Simulation summary

- AgCoSeS in Cm: DFT (r2SCAN) (remark: doubtful: the cell and its end members may not have kept one structure) formation energy referenced to the R-3m phases of AgCoS2 and AgCoSe2 4.135 meV atom⁻¹